First-principles data

orthorhombic Y2Pd2Ge (Immm, no. 71); DFT (r2SCAN); formation energy per atom: -0.93 eV per atom
triclinic MgZnCdGe3As6 (P1, no. 1); r2SCAN+SOC; formation energy per atom: -0.19 eV per atom
monoclinic Al2SSe2 (C2/m, no. 12); DFT (PBEsol); formation energy per atom: -0.90 eV per atom
tetragonal ZrRhAl2 (P4/mmm, no. 123); DFT (r2SCAN); formation energy per atom: -0.68 eV per atom
monoclinic K3Ag2AuCl6 (C2/m, no. 12); DFT (r2SCAN); formation energy per atom: -1.32 eV per atom
tetragonal SrGaTlS4 (P4/nbm, no. 125); MACE-MPA-0 (machine-learned potential); formation energy per atom: -0.84 eV per atom
orthorhombic Y2AuCu (Amm2, no. 38); OFR2 (remark: doubtful: it includes the strain energy of another functional's geometry); formation energy per atom: -0.58 eV per atom
monoclinic Sn4SSeTe2 (Pm, no. 6); DFT (r2SCAN) (remark: doubtful: it includes the strain energy of another functional's geometry); formation energy per atom: -0.34 eV per atom
Pd5Ge (R32); SCAN+rVV10; formation energy per atom: -0.25 eV per atom
orthorhombic ordered In0.6Al0.4As (Imm2, no. 44); DFT (r2SCAN); formation energy per atom: -0.48 eV per atom
hexagonal CrAu2 (P6_3/mmc, no. 194); DFT (LDA) (remark: not the ground state; doubtful); formation energy per atom: 0.37 eV per atom
monoclinic Sr2SiGeO6 (P2_1, no. 4); DFT (r2SCAN); formation energy per atom: -2.85 eV per atom